First-principles data

We ran LAK on r2SCAN geometries on an O atom (bonded to 2 Ga and 1 Zn; 3.09 Å from the defect) at interstitial H (charge -1; as H on metal; nearest metals Ga at 1.7 Å, Ga at 1.8 Å, Ga at 2.5 Å, In at 2.8 Å and Ga at 3.2 Å) in amorphous InGaZnO4 generated with a cooling rate of 270 K/ps (remark: such values missed their lab check; a learned potential made the glass; usually not the lowest form at this charge; includes a lasting rearrangement of the glass) and found that its nuclear quadrupole coupling constant C_Q of ¹⁷O is 5.28 MHz.